Task: estimate the r²SCAN+rVV10 result for (Ca, Si)-codoped w-GaN with Ca on 16.7% and Si on 16.7% of cation sites ((0001) layer biaxially strained by 0%, one Ga$_{32}$Ca$_8$Si$_8$N$_{48}$ quasirandom cell, no configurational averaging).
Answer: average Bader charge of Ga 1.64 e, average Bader charge of Ca 1.45 e, average Bader charge of Si 3.12 e and average Bader charge of N -1.86 e

Q: What does r²SCAN+rVV10 give for layered hexagonal (held flat) GaN with Zn on 37.5% of the cation sites and Mo on 12.5% of the cation sites (stress-free, one quasi-random Ga24Zn18Mo6N48 cell) (remark: an electronic state is unsure)?
A: The average Bader charge of Ga is 1.68 e, the average Bader charge of Zn is 1.14 e, the average Bader charge of Mo is 2.19 e and the average Bader charge of N is -1.54 e.